DFT results

Within r2SCAN molecular dynamics, the recoil ejection of Ag from the surface of clean Ag(100) surface (single trajectory, 3.781 eV recoil of the topmost Ag atom along the outward surface normal, 8 Ag–Ag bonds to the substrate, cell area 1.33 nm², T = 0 K) is found to have a normal kinetic energy of the Ag atom at 204.38 fs of 0.48 eV and a normal kinetic energy of the Ag atom at 264.38 fs of 0.33 eV.